{"compound": "Al1 B3 N4", "space_group": "Pmm2", "system": "pressure: 1.5 GPa", "method": "PBE+D3(BJ)", "distance from boron to the furthest atom in its first coordination sphere [Å]": 1.577, "volume change [%]": -4.356}